* Cl atom transfer from adsorbed MoOCl3 to the Si-terminated Mo5Si3(110) surface, leaving MoOCl2*: harmonic transition-state theory on RPBE//rev-vdW-DF2 (remark: a bond is so stretched that an adsorbate may be little more than its pieces; the barrier may be too low, as DFT didn't follow the whole path) log10 of the forward rate constant in s⁻¹ (200 °C) 10.9, log10 of the forward rate constant in s⁻¹ (300 °C) 11.2, log10 of the forward rate constant in s⁻¹ (400 °C) 11.4
* W (tungsten) [Im-3m, no. 229], ordered Ti-for-W substitution (1 per 16 W sites), neutral W15Ti cell of symmetry Pm-3m, in tension along [100], other stresses relaxed: PBEsol true tensile stress (at 15% tensile strain) 31.1 GPa, true tensile stress (at 17.5% tensile strain) 30.9 GPa, true tensile stress (at 20% tensile strain) 28.1 GPa
* clean ZrN(100) surface, ordered monolayer of the amine C18H39N (R-NH2 → RNH2*, R = octadecyl), 3.18 molecules per nm², 1 per cell: rev-vdW-DF2 (remark: this kind of calculation missed its lab check; such tilts were far too large) tilt of the tails from the surface normal 57 degrees
* Ni-doped Σ9 (114)[1-10] symmetric tilt grain boundary in fcc Rh, substituting for Rh, 0.82 solute atoms per nm²: r2SCAN + Landauer transport (remark: this method missed its lab check on pure metals' clean boundaries; what a magnetic solute adds depends strongly on the functional; the functionals differ on the solute's moment; may not be converged) specific resistance of one spin channel alone (spin up) 0.836 fΩ m², specific resistance of one spin channel alone (spin down) 0.821 fΩ m²